r²SCAN on r²SCAN+rVV10 geometries run on unsupported 5-cation-layer HfO2 (101) slab cleaved from the tetragonal P42/nmc phase, indices referred to a 3.6 × 3.6 × 5.2 Å cell, in-plane lattice parameters optimized, as-cut areas used, clean surfaces (remark: not checked against measurements) finished: parent-crystal ΔE vs. bulk monoclinic (P21/c) = 147.5 meV per cation